## amorphous SiO2 with 4.1 OH/nm², reaction O-H* + Hf(NMe2)4 → O-Hf(NMe2)3* + HNMe2 (Hf(NMe2)4 = tetrakis(dimethylamido)hafnium) at a full inhibitor layer of butyl(dimethylamino)dimethylsilane (bound by SiMe2(nBu)(NMe2) + H* → SiC6H15* + C2H7N; 2.1 per nm²), less one molecule per cell,, supercell area 1.45 nm², p_gas = 10 Pa
transition-state theory on HSE06-D3(BJ)//r²SCAN+rVV10 results
remark: not checked against measurements; from a constrained structure, not a true saddle; one patch of a glass that a learned potential made; the slab has a lower form; with estimated vibrations
log10 of the net rate per site in s⁻¹ at 150 °C, for this reaction in the absence of competing ones: 4.1
log10 of the net rate per site in s⁻¹ at 250 °C, for this reaction in the absence of competing ones: 3.6
log10 of the net rate per site in s⁻¹ at 350 °C, for this reaction in the absence of competing ones: 2.3

## amorphous Si3N4 with 4.3×10¹⁴ cm⁻² NH2 and 4.3×10¹⁴ cm⁻² NH, reaction N-H* + HfCl4 → N-HfCl3* + HCl at a full inhibitor layer of 1,2,4-triazole (bound by triazole + NH2* → C2H2N3* + NH3; 3.4 per nm²), supercell area 1.16 nm², p_gas = 10 Pa
transition-state theory on r²SCAN+rVV10 results
remark: not checked against measurements; its edge-sharing tetrahedra may be unusually reactive; one patch of a glass that a learned potential made; the slab has a lower form; with estimated vibrations
log10 of the net rate per site in s⁻¹ at 150 °C, for this reaction in the absence of competing ones: -11.2
log10 of the net rate per site in s⁻¹ at 250 °C, for this reaction in the absence of competing ones: -6.5
log10 of the net rate per site in s⁻¹ at 350 °C, for this reaction in the absence of competing ones: -4.3

## pristine Mo(110), reaction Ru(dmpd)2 → C14H21Ru* + H* (by C-H scission; Ru(dmpd)2 = bis(2,4-dimethylpentadienyl)ruthenium), supercell area 1.12 nm², p_gas = 10 Pa
transition-state theory on r²SCAN+rVV10 results
remark: this method missed its lab check on sticking probabilities; the adsorbed molecule has a nearly broken bond
log10 of the net rate per site in s⁻¹ at 150 °C, for this reaction in the absence of competing ones: 4.2
log10 of the net rate per site in s⁻¹ at 250 °C, for this reaction in the absence of competing ones: 4.1
log10 of the net rate per site in s⁻¹ at 350 °C, for this reaction in the absence of competing ones: 4.1
log10 of the net rate per site in s⁻¹ at 450 °C, for this reaction in the absence of competing ones: 4.1

## pristine Ru(0001), reaction [C4H7O]* + Ru(PhEt)(Et-chd) → [C4H7O]Ru(PhEt)* + Et-chd (Ru(PhEt)(Et-chd) = (1-ethyl-1,4-cyclohexadiene)(ethylbenzene)ruthenium) at a full inhibitor layer of butanal (bound by butanal → C4H7O* + ½ H2; 3.8 per nm²), supercell area 1.57 nm², p_gas = 10 Pa
transition-state theory on optB88-vdW//r²SCAN+rVV10 results
remark: not checked against measurements; from a constrained structure, not a true saddle; with estimated vibrations
log10 of the net rate per site in s⁻¹ at 150 °C, for this reaction in the absence of competing ones: -13.8
log10 of the net rate per site in s⁻¹ at 250 °C, for this reaction in the absence of competing ones: -11.2
log10 of the net rate per site in s⁻¹ at 350 °C, for this reaction in the absence of competing ones: -9.4

## amorphous HfO2 with 6.7 OH per nm², reaction O-H* + BuCHCH2 → O-(BuCHCH2·H)* (BuCHCH2 = 1-hexene), 1.19 nm² cell, gas at 10 Pa
transition-state theory on HSE06-D3(BJ)//r²SCAN+rVV10 results
remark: r2SCAN+rVV10 missed its lab check on sticking probabilities; includes a surface proton's move; one patch of a glass that a learned potential made; the product can fall back, so it assumes a further step that takes 1 s
log10 of the net rate per site in s⁻¹ at 150 °C, for this reaction in the absence of competing ones: -13.5
log10 of the net rate per site in s⁻¹ at 250 °C, for this reaction in the absence of competing ones: -11.4
log10 of the net rate per site in s⁻¹ at 350 °C, for this reaction in the absence of competing ones: -10.3
log10 of the net rate per site in s⁻¹ at 450 °C, for this reaction in the absence of competing ones: -10.7

## amorphous Al2O3 with 7.2 OH/nm², reaction O-H* + MoCl5 → O-MoCl4* + HCl at a full inhibitor layer of hexafluoroacetylacetone (enol) (bound by Hhfac + OH* → C5HO2F6* + H2O; 2.7 per nm²), supercell area 1.11 nm², p_gas = 10 Pa
transition-state theory on HSE06-D3(BJ)//r²SCAN+rVV10 results
remark: not checked against measurements; one patch of a glass that a learned potential made; the slab has a lower form; with estimated vibrations
log10 of the net rate per site in s⁻¹ at 250 °C, for this reaction in the absence of competing ones: -22.0
log10 of the net rate per site in s⁻¹ at 400 °C, for this reaction in the absence of competing ones: -17.7
log10 of the net rate per site in s⁻¹ at 550 °C, for this reaction in the absence of competing ones: -14.9

## bare W(110), reaction Mo(MeCp)(CO)2(NO) → O* + C8H7MoNO2* (Mo(MeCp)(CO)2(NO) = dicarbonyl(methylcyclopentadienyl)(nitrosyl)molybdenum) at a full inhibitor layer of aniline (bound by aniline → C6H6N* + ½ H2; 2.0 per nm²), 1.48 nm² cell, gas at 10 Pa
transition-state theory on rev-vdW-DF2//r²SCAN+rVV10 results
remark: not checked against measurements; an upper limit; with estimated vibrations
log10 of the net rate per site in s⁻¹ at 150 °C, for this reaction in the absence of competing ones: 4.2
log10 of the net rate per site in s⁻¹ at 250 °C, for this reaction in the absence of competing ones: 4.2
log10 of the net rate per site in s⁻¹ at 350 °C, for this reaction in the absence of competing ones: 4.1